Simulation summary

With HSE06 ΔSCF on r²SCAN geometries, we obtain for the yttrium-sulfur pair (Y_Hf–S_O) in m-hafnium dioxide (charge -1, on the O site with 3 Hf at 2.04 to 2.14 Å, atom: Y with 6 O at 2.16 to 2.36 Å and 1 S at 2.67 Å, part of the defect) (remark: such values missed their lab check, which had only other elements) a core-level Y 3d binding-energy shift (relative to Y on Hf's site at charge -1) of 0.09 eV.